{"compound": "Sc4Co3Ga16", "space_group": "P4/mmm, no. 123", "method": "r²SCAN", "mean interband ε2 from 800 to 2500 nm": 37}
{"compound": "Ca2Zn3Al6", "space_group": "P-62m, no. 189", "method": "r²SCAN", "mean interband ε2 from 800 to 2500 nm": 26}
{"compound": "Zr4VNi4P4", "space_group": "I4/m", "method": "r²SCAN", "mean interband ε2 from 800 to 2500 nm": 33}
{"compound": "U2OsAl3", "space_group": "P63/mmc, no. 194", "method": "r²SCAN", "mean interband ε2 from 800 to 2500 nm": 35}